DFT results

tetragonal V5Mo4Pd in P4/mmm, no. 123 by DFT (r2SCAN) → reflectance at 450 nm 56 %, reflectance at 550 nm 60 %, reflectance at 633 nm 63 %, reflectance at 650 nm 64 %
orthorhombic Y2RuB6 in Pbam, no. 55 by DFT (r2SCAN) → reflectance at 450 nm 45 %, reflectance at 550 nm 48 %, reflectance at 633 nm 47 %, reflectance at 650 nm 48 %
SrPd4Sn2 in P42/mnm by DFT (r2SCAN) → reflectance at 450 nm 52 %, reflectance at 550 nm 56 %, reflectance at 633 nm 61 %, reflectance at 650 nm 63 %
tetragonal HgSe (mercuric selenide) in P4_2/mnm, no. 136 by r2SCAN+rVV10 → reflectance at 450 nm 30 %, reflectance at 550 nm 30 %, reflectance at 633 nm 28 %, reflectance at 650 nm 28 %
rhombohedral Ni3AuAs8 in R-3, no. 148 by DFT (r2SCAN) → reflectance at 450 nm 63 %, reflectance at 550 nm 61 %, reflectance at 633 nm 59 %, reflectance at 650 nm 59 %
La2AuGe3 in Imm2 by DFT (r2SCAN) → reflectance at 450 nm 46 %, reflectance at 550 nm 47 %, reflectance at 633 nm 49 %, reflectance at 650 nm 50 %
tetragonal YCuGa3 in I4mm, no. 107 by DFT (r2SCAN) → reflectance at 450 nm 56 %, reflectance at 550 nm 62 %, reflectance at 633 nm 60 %, reflectance at 650 nm 58 %
tetragonal YMgSn2 in P4/mmm, no. 123 by DFT (r2SCAN) → reflectance at 450 nm 59 %, reflectance at 550 nm 59 %, reflectance at 633 nm 63 %, reflectance at 650 nm 64 %